Calculated properties

aqueous conversion of [Y(C3H3O4)(H2O)7]²⁺ (square antiprismatic, singlet, ligand bound by 1 carboxyl O, protonated at carboxyl O) to [Y(C3H3O4)(H2O)6]²⁺ (capped octahedral, singlet, ligand bound by 1 carboxyl O, protonated at carboxyl O), balanced by liquid water; ligand, in any protonation state: malonate by ωB97M-V/SMD//B3LYP-D4 with no outer waters (remark: not checked against measurements) → standard Gibbs energy change at 25 °C 12.1 kJ/mol
aqueous conversion of [Ba(C10H12N2O8)(H2O)2]²⁻ (roughly dodecahedral, singlet, ligand bound by 2 amine N and 4 carboxyl O) to [Ba(C10H12N2O8)(H2O)3]²⁻ (capped square antiprismatic, singlet, ligand bound by 2 amine N and 4 carboxyl O), balanced by liquid water; ligand, in any protonation state: ethylenediaminetetraacetate by PBE0-D3(BJ)/SMD//B3LYP-D4 with no outer waters (remark: not checked against measurements) → standard Gibbs energy change at 25 °C 4.4 kJ/mol
aqueous conversion of [Hg(C2H3O2)2(H2O)2] (distorted seesaw, singlet, ligand bound by 2 carboxyl O) to [Hg(C2H3O2)2(H2O)] (T-shaped, singlet, ligand bound by 2 carboxyl O), balanced by liquid water; ligand, in any protonation state: acetate by PBE0-D3(BJ)/SMD//B3LYP-D4 with no outer waters (remark: not checked against measurements) → standard Gibbs energy change at 25 °C -9.6 kJ/mol
the aqueous conversion of [Fe(C6H5O2)(H2O)4]⁺ (octahedral, quintet, ligand bound by 1 phenolic O and 1 phenolic OH, protonated at coordinated phenolic O) to [Fe(C6H5O2)(H2O)3]⁺ (trigonal bipyramidal, quintet, ligand bound by 1 phenolic O and 1 phenolic OH, protonated at coordinated phenolic O), balanced by liquid water; ligand, in any protonation state: catecholate by PBE0-D3(BJ)/SMD//B3LYP-D4 with no outer waters (remark: not checked against measurements) → standard Gibbs energy change at 25 °C 9.0 kJ/mol
aqueous conversion of [Sr(C4H5O6)(H2O)7]⁺ (dodecahedral, singlet, ligand bound by 1 carboxyl O, protonated at alcohol O ×2 and carboxyl O) to [Sr(C4H5O6)(H2O)5]⁺ (dodecahedral, singlet, ligand bound by 2 alcohol OH and 1 carboxyl O, protonated at carboxyl O and coordinated alcohol O ×2), balanced by liquid water; ligand, in any protonation state: L-tartrate by r2SCAN-D4/SMD//B3LYP-D4 with no outer waters (remark: not checked against measurements) → standard Gibbs energy change at 25 °C 14.7 kJ/mol
aqueous conversion of [Ce(C2O4)3(H2O)2]³⁻ (distorted dodecahedral, doublet, ligand bound by 6 carboxyl O) to [Ce(C2O4)3(H2O)]³⁻ (capped octahedral, doublet, ligand bound by 6 carboxyl O), balanced by liquid water; ligand, in any protonation state: oxalate by PBE0-D3(BJ)/SMD//B3LYP-D4 with no outer waters (remark: not checked against measurements) → standard Gibbs energy change at 25 °C 1.9 kJ/mol
the aqueous conversion of [Cr(C2H5O7P2)(OH)(H2O)3]⁻ (octahedral, quartet, ligand bound by 2 phosphoryl O, protonated at alcohol O and phosphoryl O) to [Cr(C2H4O7P2)(H2O)4]⁻ (octahedral, quartet, ligand bound by 2 phosphoryl O, protonated at alcohol O), balanced by liquid water; ligand, in any protonation state: 1-hydroxyethane-1,1-diphosphonate by ωB97M-V/SMD//B3LYP-D4 with no outer waters (remark: not checked against measurements) → standard Gibbs energy change at 25 °C 4.9 kJ/mol
aqueous conversion of [As(C4H2O6)(OH)3]²⁻ (octahedral, singlet, ligand bound by 2 alcohol O and 1 carboxyl O) to [As(C4H3O6)(OH)4]²⁻ (octahedral, singlet, ligand bound by 1 alcohol O and 1 carboxyl O, protonated at alcohol O), balanced by liquid water; ligand, in any protonation state: L-tartrate by LC-ωPBE-D3(BJ)/SMD//B3LYP-D4 with no outer waters (remark: not checked against measurements) → standard Gibbs energy change at 25 °C 4.7 kJ/mol
aqueous conversion of [Co(C2H7NO)2(H2O)2]³⁺ (octahedral, singlet, ligand bound by 2 alcohol OH and 2 amine N, protonated at coordinated alcohol O ×2) to [Co(C2H7NO)2(H2O)4]³⁺ (octahedral, singlet, ligand bound by 2 amine N, protonated at alcohol O ×2), balanced by liquid water; ligand, in any protonation state: ethanolamine by ωB97M-V/SMD//B3LYP-D4 with no outer waters (remark: not checked against measurements) → standard Gibbs energy change at 25 °C 41.4 kJ/mol
aqueous conversion of [Co(C2O4)2(H2O)2]⁻ (octahedral, singlet, ligand bound by 4 carboxyl O) to [Co(C2O4)2(H2O)2]⁻ (octahedral, quintet, ligand bound by 4 carboxyl O), ligand, in any protonation state: oxalate by ωB97M-V/SMD//B3LYP-D4 with no outer waters (remark: not checked against measurements) → standard Gibbs energy change at 25 °C 61.8 kJ/mol
aqueous conversion of [As(C3H3O4)2(OH)4]⁻ (octahedral, singlet, ligand bound by 2 carboxyl O, protonated at carboxyl O ×2) to [As(C3H2O4)(C3H3O4)(OH)3]⁻ (octahedral, singlet, ligand bound by 3 carboxyl O, protonated at carboxyl O), balanced by liquid water; ligand, in any protonation state: malonate by PBE0-D3(BJ)/SMD//B3LYP-D4 with no outer waters (remark: not checked against measurements) → standard Gibbs energy change at 25 °C -22.3 kJ/mol
aqueous conversion of [WO(C2O4)3]²⁻ (pentagonal bipyramidal, singlet, ligand bound by 6 carboxyl O) to [WO(C2HO4)(C2O4)2(OH)]²⁻ (pentagonal bipyramidal, singlet, ligand bound by 5 carboxyl O, protonated at carboxyl O), balanced by liquid water; ligand, in any protonation state: oxalate by r2SCAN-D4/SMD//B3LYP-D4 with no outer waters (remark: not checked against measurements) → standard Gibbs energy change at 25 °C 25.5 kJ/mol
aqueous conversion of [Zr(C6H5O)(OH)3(H2O)2] (distorted octahedral, singlet, ligand bound by 1 phenolic O) to [Zr(C6H5O)(OH)3(H2O)] (trigonal bipyramidal, singlet, ligand bound by 1 phenolic O), balanced by liquid water; ligand, in any protonation state: phenolate by ωB97M-V/SMD//B3LYP-D4 with no outer waters (remark: not checked against measurements) → standard Gibbs energy change at 25 °C 20.3 kJ/mol
the aqueous conversion of [MoO2(C2HO4)(C2H2O4)(C2O4)]⁻ (distorted octahedral, singlet, ligand bound by 4 carboxyl O, protonated at carboxyl O ×3) to [MoO2(C2HO4)3]⁻ (octahedral, singlet, ligand bound by 4 carboxyl O, protonated at carboxyl O ×3), balanced by liquid water; ligand, in any protonation state: oxalate by r2SCAN-D4/SMD//B3LYP-D4 with no outer waters (remark: not checked against measurements) → standard Gibbs energy change at 25 °C 7.6 kJ/mol
aqueous conversion of [Hf(C3H4O3)(H2O)6]²⁺ (dodecahedral, singlet, ligand bound by 1 alcohol O and 1 carboxyl O) to [Hf(C3H5O3)(OH)(H2O)4]²⁺ (pentagonal bipyramidal, singlet, ligand bound by 1 alcohol OH and 1 carboxyl O, protonated at coordinated alcohol O), balanced by liquid water; ligand, in any protonation state: L-lactate by ωB97M-V/SMD//B3LYP-D4 with no outer waters (remark: not checked against measurements) → standard Gibbs energy change at 25 °C -4.7 kJ/mol
aqueous conversion of [Ru(C10H13N2O8)(H2O)] (octahedral, doublet, ligand bound by 2 amine N and 3 carboxyl O, protonated at carboxyl O) to [Ru(C10H13N2O8)] (octahedral, doublet, ligand bound by 2 amine N and 4 carboxyl O, protonated at carboxyl O), balanced by liquid water; ligand, in any protonation state: ethylenediaminetetraacetate by PBE0-D3(BJ)/SMD//B3LYP-D4 with no outer waters (remark: not checked against measurements) → standard Gibbs energy change at 25 °C 12.6 kJ/mol
aqueous conversion of [Hg(C2H3O2)(OH)(H2O)2] (distorted seesaw, singlet, ligand bound by 1 carboxyl O) to [Hg(C2H3O2)(OH)] (linear, singlet, ligand bound by 1 carboxyl O), balanced by liquid water; ligand, in any protonation state: acetate by r2SCAN-D4/SMD//B3LYP-D4 with no outer waters (remark: not checked against measurements) → standard Gibbs energy change at 25 °C -11.3 kJ/mol
aqueous conversion of [Sc(SO4)(OH)(H2O)5] (pentagonal bipyramidal, singlet, ligand bound by 1 sulfuryl O) to [Sc(SO4)(OH)(H2O)4] (octahedral, singlet, ligand bound by 1 sulfuryl O), balanced by liquid water; ligand, in any protonation state: sulfate by PBE0-D3(BJ)/SMD//B3LYP-D4 with no outer waters (remark: not checked against measurements) → standard Gibbs energy change at 25 °C -22.5 kJ/mol
aqueous conversion of [Cd(HSO4)(H2O)5]⁺ (octahedral, singlet, ligand bound by 1 sulfuryl O, protonated at sulfuryl O) to [Cd(HSO4)(H2O)6]⁺ (capped octahedral, singlet, ligand bound by 1 sulfuryl O, protonated at sulfuryl O), balanced by liquid water; ligand, in any protonation state: sulfate by ωB97M-V/SMD//B3LYP-D4 with no outer waters (remark: not checked against measurements) → standard Gibbs energy change at 25 °C 7.9 kJ/mol
the aqueous conversion of [NbO(H3SiO4)2(OH)(H2O)2] (distorted octahedral, singlet, ligand bound by 2 O, protonated at O ×6) to [NbO(H3SiO4)2(OH)(H2O)] (octahedral, singlet, ligand bound by 2 O and 1 OH, protonated at O ×5 and coordinated O), balanced by liquid water; ligand, in any protonation state: silicate by LC-ωPBE-D3(BJ)/SMD//B3LYP-D4 with no outer waters (remark: not checked against measurements) → standard Gibbs energy change at 25 °C 15.5 kJ/mol
the aqueous conversion of [Mn(HNO3)(OH)(H2O)4]²⁺ (octahedral, quintet, ligand bound by 1 O, protonated at O) to [Mn(NO3)(H2O)5]²⁺ (octahedral, quintet, ligand bound by 1 O), balanced by liquid water; ligand, in any protonation state: nitrate by PBE0-D3(BJ)/SMD//B3LYP-D4 with no outer waters (remark: not checked against measurements) → standard Gibbs energy change at 25 °C -7.7 kJ/mol
aqueous conversion of [Au(C2HO4)(H2O)3]²⁺ (square planar, singlet, ligand bound by 1 carboxyl O, protonated at carboxyl O) to [Au(C2HO4)(H2O)2]²⁺ (square planar, singlet, ligand bound by 2 carboxyl O, protonated at carboxyl O), balanced by liquid water; ligand, in any protonation state: oxalate by LC-ωPBE-D3(BJ)/SMD//B3LYP-D4 with no outer waters (remark: not checked against measurements) → standard Gibbs energy change at 25 °C -7.9 kJ/mol
aqueous conversion of [Pt(SO4)(OH)(H2O)2]⁻ (square planar, singlet, ligand bound by 1 sulfuryl O) to [Pt(SO4)(OH)(H2O)]⁻ (square planar, singlet, ligand bound by 2 sulfuryl O), balanced by liquid water; ligand, in any protonation state: sulfate by PBE0-D3(BJ)/SMD//B3LYP-D4 with no outer waters (remark: not checked against measurements) → standard Gibbs energy change at 25 °C 9.5 kJ/mol
aqueous conversion of [WO(C3H2O4)(OH)(H2O)2] (distorted octahedral, doublet, ligand bound by 2 carboxyl O) to [WO(C3H2O4)(OH)(H2O)] (trigonal bipyramidal, doublet, ligand bound by 2 carboxyl O), balanced by liquid water; ligand, in any protonation state: malonate by ωB97M-V/SMD//B3LYP-D4 with no outer waters (remark: not checked against measurements) → standard Gibbs energy change at 25 °C 18.6 kJ/mol
aqueous conversion of [Pb(C3H2O4)2(H2O)]²⁻ (seesaw, singlet, ligand bound by 3 carboxyl O) to [Pb(C3H2O4)2]²⁻ (seesaw, singlet, ligand bound by 4 carboxyl O), balanced by liquid water; ligand, in any protonation state: malonate by ωB97M-V/SMD//B3LYP-D4 with 12 explicit outer waters and a learned potential's vibrations (remark: not checked against measurements; unsure by about 10 kJ/mol) → standard Gibbs energy change at 25 °C 4.0 kJ/mol
aqueous conversion of [WO2(C4H4O5)(OH)]⁻ (distorted octahedral, singlet, ligand bound by 1 alcohol O and 2 carboxyl O, protonated at carboxyl O) to [WO(C4H3O5)(OH)2]⁻ (octahedral, singlet, ligand bound by 1 alcohol O and 2 carboxyl O), balanced by liquid water; ligand, in any protonation state: L-malate by PBE0-D3(BJ)/SMD//B3LYP-D4 with no outer waters (remark: not checked against measurements) → standard Gibbs energy change at 25 °C 2.2 kJ/mol
aqueous conversion of [Ta(C2O4)2(OH)2(H2O)]⁻ (pentagonal bipyramidal, singlet, ligand bound by 4 carboxyl O) to [Ta(C2HO4)(C2O4)(OH)3]⁻ (octahedral, singlet, ligand bound by 3 carboxyl O, protonated at carboxyl O), balanced by liquid water; ligand, in any protonation state: oxalate by ωB97M-V/SMD//B3LYP-D4 with no outer waters (remark: not checked against measurements) → standard Gibbs energy change at 25 °C 16.6 kJ/mol
aqueous conversion of [Sr(C2O4)(OH)(H2O)5]⁻ (distorted dodecahedral, singlet, ligand bound by 2 carboxyl O) to [Sr(C2O4)(OH)(H2O)6]⁻ (square antiprismatic, singlet, ligand bound by 1 carboxyl O), balanced by liquid water; ligand, in any protonation state: oxalate by ωB97M-V/SMD//B3LYP-D4 with no outer waters (remark: not checked against measurements) → standard Gibbs energy change at 25 °C 15.4 kJ/mol
aqueous conversion of [Cu(C5HF6O2)(H2O)4]⁺ (octahedral, doublet, ligand bound by 2 carbonyl O) to [Cu(C5HF6O2)(H2O)3]⁺ (square pyramidal, doublet, ligand bound by 2 carbonyl O), balanced by liquid water; ligand, in any protonation state: hexafluoroacetylacetonate by r2SCAN-D4/SMD//B3LYP-D4 with no outer waters (remark: not checked against measurements) → standard Gibbs energy change at 25 °C 3.5 kJ/mol
the aqueous conversion of [Bi(C3H4N2)2(H2O)6]³⁺ (dodecahedral, singlet, ligand bound by 2 ring N, protonated at ring N ×2) to [Bi(C3H4N2)2(H2O)4]³⁺ (pentagonal pyramidal, singlet, ligand bound by 2 ring N, protonated at ring N ×2), balanced by liquid water; ligand, in any protonation state: imidazole by LC-ωPBE-D3(BJ)/SMD//B3LYP-D4 with no outer waters (remark: not checked against measurements) → standard Gibbs energy change at 25 °C -9.9 kJ/mol
aqueous conversion of [VO(NH2OH)(H2O)4]²⁺ (distorted octahedral, doublet, ligand bound by 1 O on N, protonated at amine N) to [VO(NH2OH)(H2O)3]²⁺ (trigonal bipyramidal, doublet, ligand bound by 1 O on N, protonated at amine N), balanced by liquid water; ligand, in any protonation state: hydroxylamine by ωB97M-V/SMD//B3LYP-D4 with no outer waters (remark: not checked against measurements) → standard Gibbs energy change at 25 °C 12.4 kJ/mol
aqueous conversion of [MoO3(C6H5O3)(H2O)]⁻ (distorted octahedral, singlet, ligand bound by 1 carbonyl O and 1 phenolic O) to [MoO3(C6H5O3)]⁻ (trigonal bipyramidal, singlet, ligand bound by 1 carbonyl O and 1 phenolic O), balanced by liquid water; ligand, in any protonation state: maltolate by r2SCAN-D4/SMD//B3LYP-D4 with no outer waters (remark: not checked against measurements) → standard Gibbs energy change at 25 °C -4.5 kJ/mol